Simulation summary

wurtzite Al0.75Sc0.25N with Zn on 8.33% of the cation sites and O on 8.33% of the anion sites, stress-free, one quasi-random Al32Sc12Zn4N44O4 cell by r²SCAN+rVV10 → mean Born effective charge of Al (perpendicular to c) 2.60 e, mean Born effective charge of Al (along c) 2.72 e, mean Born effective charge of Zn (perpendicular to c) 1.88 e, mean Born effective charge of Zn (along c) 1.97 e, mean Born effective charge of Sc (perpendicular to c) 3.07 e, mean Born effective charge of Sc (along c) 3.30 e
one Pd atom on free-standing pristine graphene, at 2% biaxial tension by rev-vdW-DF2 on r²SCAN+rVV10 geometries (remark: the same calculation in r2SCAN+rVV10 missed its lab check) → binding energy (at its deepest site, against the free atom, positive if bound) 1.42 eV, energy relative to the free atom (at the transition state for passing through) 8.57 eV
gaseous GeHF, name: fluorogermylene by binary-encounter-Bethe (BEB) theory on Hartree-Fock orbitals with an ωB97M-V threshold (remark: not checked against measurements) → total electron-impact ionization cross section at 10 eV 0.0111 Å², total electron-impact ionization cross section at 12 eV 0.387 Å², total electron-impact ionization cross section at 15 eV 0.895 Å², total electron-impact ionization cross section at 20 eV 1.84 Å², total electron-impact ionization cross section at 30 eV 3.29 Å², total electron-impact ionization cross section at 50 eV 4.37 Å²
the aqueous oxidation of the Si-Si bond of Si(SiH3)(OH)F-SiH3 (a cluster model of silicon) by peracetic acid, 3 further explicit waters, etchant at 1 mol/L, multistep oxidation by PBE0-D3(BJ)/SMD//B3LYP-D4 (remark: this method missed its lab check) → Gibbs energy barrier at 25 °C (largest rise from the reactants or any minimum reached first) 50.6 kJ/mol, log10 of the Eyring rate per bond in s⁻¹ (25 °C, 1 mol/L of etchant) 3.9
aqueous species Pd(C₃H₄N₂)(OH)(H₂O)₂⁺, square planar, singlet, ligand bound by 1 ring N, protonated at ring N; ligand, in any protonation state: pyrazole by B3LYP-D4/C-PCM with 12 explicit outer waters → mean bond length from Pd to the ligand's ring N 2.000 Å, mean bond length from Pd to hydroxide 1.995 Å, mean bond length from Pd to water 2.067 Å, number of hydrogen bonds donated to the outer waters 5, number of hydrogen bonds accepted from the outer waters 2
amorphous In-Ga mixed oxide with a molar In-to-Ga ratio of 3:1, O atom (bonded to 3 In and 1 Ga; to 3 In without the defect; 2.96 Å from the defect) at an O vacancy holding one H (charge +1; as H on metal; the missing O was bonded to 3 In and 1 Ga; nearest metals In at 2.0 Å, In at 2.2 Å, In at 2.3 Å, Ga at 2.9 Å and In at 3.7 Å) by LAK on r²SCAN geometries (remark: such values missed their lab check; a learned potential made the glass) → quadrupole coupling C_Q of ¹⁷O -1.21 MHz
interstitial Cl in amorphous In-Ga oxide (In:Ga = 1:2), charge -1, as a chloride ion, with Cl bonded to Ga at 2.45 Å, In at 2.50 Å, In at 2.67 Å by DFT (r2SCAN) (remark: a learned potential made the glass) → highest harmonic wavenumber of the defect's atoms, with the host held 289 cm-1, Bader charge of that Cl -0.63 e
reaction SiF(OH)⁺(g) → SiF⁺(g) + OH(g) by ωB97M-V//ωB97X-D3(BJ) (remark: not checked against measurements) → dissociation energy at 0 K 2.80 eV
copper (110) surface, bare before adsorption, with 16.7 × 10¹⁴ N atoms/cm² adsorbed, in-plane supercell area: 0.72 nm2 by r²SCAN+rVV10 (remark: a rebuilt layer, which a real surface needn't reach; from a provisional projection; the slab may be too thin) → mean N-Cu ICOHP (added N bonded to 5 Cu, with at least one of those over 0.6 Å above it) -3.14 eV, mean N-Cu bond order ICOBI (added N bonded to 5 Cu, with at least one of those over 0.6 Å above it) 0.38
α-quartz silicon dioxide, F-As pair (Fᵢ–As_Si), charge -1, spin 1/2, about C1 symmetry, nucleus: O with 2 Si at 1.61 to 1.63 Å, 4.24 Å from the atom with the most spin by r²SCAN on HSE06 geometries (remark: this charge is never the stable one) → quadrupole coupling eQVzz/h of ¹⁷O -4.49 MHz, net spin on the atom (in its Voronoi cell) 0.012 electrons
amorphous InGaZnO_x (In/Ga/Zn molar ratio 1/2/1), metal with a share of the trapped electrons at an O vacancy holding one H (charge -1; with two electrons trapped on metals) by HSE06 on r²SCAN geometries (remark: such values missed their lab check, which had only other elements; a learned potential made the glass; some sites may ionize in a larger cell; some sites aren't minima in HSE06; some sites include a lasting rearrangement of the glass; most sites are probably less stable than at charge +1) → size of the quadrupole coupling C_Q of ¹¹⁵In (mean over 11 sites where that is In) 327 MHz, size of the quadrupole coupling C_Q of ¹¹⁵In (lowest of 11 sites where that is In) 111 MHz, size of the quadrupole coupling C_Q of ¹¹⁵In (highest of 11 sites where that is In) 406 MHz, scatter (1σ) of the size of the quadrupole coupling C_Q of ¹¹⁵In (over 11 sites where that is In) 87 MHz
gas-phase reaction AlH2(iPr-amd) → AlH2 + iPr-amd, iPr-amd: N,N'-diisopropylacetamidinate by r²SCAN-D4//PBE0-D3(BJ) (remark: not checked against measurements) → reaction enthalpy at 298 K 485.2 kJ/mol
aqueous hydrolysis of the silicon model compound SiH₂(OH)-Si(OH)₃ at the Si-Si bond, associative route in pure H₂O, 3 explicit waters in addition to the reactants by ωB97M-V/C-PCM//B3LYP-D4 (remark: this method missed its lab check) → Gibbs energy of the product complex relative to the separated reactants (25 °C) -117.9 kJ/mol
amorphous SiBCN with 8 at.% H (Si₂₈B₂₄N₅₄C₈H₁₀ model), one Ar atom, at the bottleneck window of one cell, a ring made up of 5 Si, 4 B, 1 C and 8 N, centered 1.71 Å from the nearest atom of the guest-free glass, shortest contact r(Ar···H) = 1.91 Å by r²SCAN on r²SCAN+rVV10 geometries (remark: not checked against measurements; the glass is a bond-switching model) → barrier to permeation (highest point of the easiest path through the glass, relative to the free gas) 0.91 eV, barrier to diffusion (highest point of the easiest path through the glass, relative to the lowest site) 0.97 eV
wurtzite GaN in P63mc, vacancy of Ga next to interstitial H, charge -2, atom: N with 3 Ga at 1.86 Å, 2.1 Å from the defect by DFT (r2SCAN) → Bader charge of N (ground state) -1.59 e, change in the Bader charge of N (from the perfect crystal) 0.02 e
TaB in Cmcm by r²SCAN+rVV10//rev-vdW-DF2 (remark: not checked against measurements) → harmonic enthalpy of formation at 298 K -0.908 eV/atom